DFT results

According to HSE, Rb₂ScAgCl₆ (space group P4/mmm) (+3% uniaxial strain along [110]) has a theoretical bandgap energy of 3.2 eV.